First-principles data

## intermetallic Ho5Tl3 (space group P63/mcm)
r²SCAN results
mass per unit volume: 10.52 g/cm3
E_hull (compound itself excluded from the hull): 10 meV per atom
total density of states (TDOS) at E_F: 1.03 per eV per atom

## intermetallic Li2CaAg2 (space group P4/mmm)
r²SCAN results
mass per unit volume: 4.20 g/cm3
E_hull (compound itself excluded from the hull): 23 meV per atom
atomization energy per atom: 2.38 eV atom⁻¹
total density of states (TDOS) at E_F: 0.38 per eV per atom